According to HSE06+D3(BJ)//r2SCAN+rVV10, a 4-atom Co cluster on the bare m-ZrO₂(-111) surface (lowest form found, unreacted with the surface) (remark: the same calculation in r2SCAN+rVV10 missed its lab check) has an Eb/n relative to isolated gas-phase atoms (positive = bound) of 2.33 eV and an energy to split into supported clusters of 2 and 2 atoms of 0.78 eV.
According to PBEsol, a 3-atom Sn cluster on Ir(111) (lowest form found, unreacted with the surface) (remark: the same calculation in r2SCAN+rVV10 missed its lab check; the program warned about an electronic state) has an Eb/n relative to isolated gas-phase atoms (positive = bound) of 5.02 eV.
According to rev-vdW-DF2, a supported Sn_5 cluster on a single layer of WS₂ (lowest form found, unreacted with the surface) (remark: the same calculation in r2SCAN+rVV10 missed its lab check; the program warned about an electronic state) has an Eb/n relative to isolated gas-phase atoms (positive = bound) of 2.63 eV.
At the PBEsol level, niobium cluster (n = 3) on a bare AlN(10-10) substrate (lowest form found, unreacted with the surface) (remark: the same calculation in r2SCAN+rVV10 missed its lab check; the program warned about an electronic state; the flat form isn't level) shows an Eb/n relative to isolated gas-phase atoms (positive = bound) of 5.76 eV.
According to r2SCAN+rVV10, the Bi_6 cluster on a 1T-SnS₂ monolayer (lowest form found, unreacted with the surface) (remark: this method missed its lab check) has an Eb/n relative to isolated gas-phase atoms (positive = bound) of 2.09 eV, an energy to split into supported clusters of 4 and 2 atoms of 1.48 eV and an energy to split into supported clusters of 3 and 3 atoms of 1.44 eV.
At the HSE06+D3(BJ)//r2SCAN+rVV10 level, Co_2/α-cristobalite SiO₂(101), Cl coverage 4.9 per nm² (lowest form found, unreacted with the surface) (remark: the same calculation in r2SCAN+rVV10 missed its lab check; rests on an intact structure that is metastable against reacting with the surface; the flat form may be barely stable, or a saddle) shows an Eb/n relative to isolated gas-phase atoms (positive = bound) of 0.95 eV.
At the rev-vdW-DF2 level, a 5-atom Nb cluster on bare β-Si3N4(0001) (lowest form found, unreacted with the surface) (remark: the same calculation in r2SCAN+rVV10 missed its lab check; an atom lies within the surface; the program warned about an electronic state; a cluster reacted with the surface in this method; the surface is metastable, as it has a lower form; the flat form isn't level) shows an Eb/n relative to isolated gas-phase atoms (positive = bound) of 7.08 eV.
At the PBEsol level, ZnO(10-10)-supported Mn_6 (clean surface, wurtzite phase) (lowest form found, unreacted with the surface) (remark: the same calculation in r2SCAN+rVV10 missed its lab check; a larger cell may hold a lower, longer shape) shows an Eb/n relative to isolated gas-phase atoms (positive = bound) of 2.86 eV.
At the RPBE level, a tin cluster of 6 atoms on Ru(0001) precovered with a complete H layer in fcc threefold hollows (lowest form found, unreacted with the surface) (remark: the same calculation in r2SCAN+rVV10 missed its lab check; a larger cell may hold a lower, longer shape; rests on an intact structure that is metastable against reacting with the surface) shows an Eb/n relative to isolated gas-phase atoms (positive = bound) of 2.62 eV, an energy to split into supported clusters of 4 and 2 atoms of -1.12 eV and an energy to split into supported clusters of 3 and 3 atoms of -1.05 eV.